Ti3Mo3Si5 (space group Cm), P = 6 GPa; PBEsol; density of electronic states g(E) within roughly 0.4 eV on either side of the Fermi level: 0.650 states/eV per atom
HfZrVN3 (space group I4mm); r2SCAN (remark: doubtful); highest spin magnetic moment among all atomic sites: 1.998 μ_B
Fe6PtAg (space group P4/mmm); optB88-vdW; density of electronic states g(E) within roughly 0.2 eV on either side of the Fermi level: 1.090 states/eV per atom; spin polarisation of the electronic states near the Fermi level: -51.68 %; highest spin magnetic moment among all atomic sites: 2.573 μ_B
Ba2InNbO6 (space group P4/mmm); revPBE (remark: doubtful: it includes the strain energy of another functional's geometry); E_f: -2.5 eV/atom
ordered InP0.5As0.5 (space group Cm), under biaxial strain of -0.8% in the (001) plane; CHGNet 0.3.0 (machine-learned potential); E(ε) − E(0): 0.353 meV atom⁻¹; direction-averaged in-plane stress σip (positive for tension): -0.226 GPa
SnReSe4 (space group P2/m); r2SCAN; magnetization M: 0.2 Bohr magnetons per atom
ZnS2O5 (space group Pbcn), on the lattice of ZnSe2O5; HSE06; theoretical lowest direct bandgap: 4.536 eV
cadmium metastannate (space group C2/m), under biaxial strain of -2.4% in the (100) plane; PBE0@PBE; theoretical VBM–CBM gap: 2.9 eV [measured: unstrained CdSnO3 (perovskite): band gap = 3.0 eV]
Ca2AuAs (space group Fm-3m), under biaxial strain of +3% in the (110) plane; r2SCAN (remark: without LO-TO splitting); maximum zone-center phonon frequency (no LO-TO splitting): 194 cm-1
InAlO3 (space group R32); r2SCAN (remark: without LO-TO splitting); maximum zone-center phonon frequency (no LO-TO splitting): 693 cm-1
Ti4W3IrSi8 (space group Pm); PBEsol; smallest first-neighbour distance of iridium: 2.475 Å; maximum distance from Ir to its first-shell neighbors: 2.595 Å
Al6P2As3Sb (space group Cm), cell parameters taken from Ga6P2As3Sb; PBE; theoretical VBM–CBM gap: 0.8 eV